r²SCAN+rVV10 predicts that an individual Ni atom on an uncovered GaAs(110) substrate has a distance to the closest As atom at the transition state for the easiest surface hop of 2.15 Å, an adatom z coordinate at the saddle point of the easiest hop, with the clean surface's topmost atom at z = 0 of 1.33 Å, a Bader charge at the saddle point for the most favorable hop of -0.03 e and a magnitude of the Hirshfeld atomic spin population N↑ − N↓ of the adatom at the easiest hop's saddle point of 0.00 μB.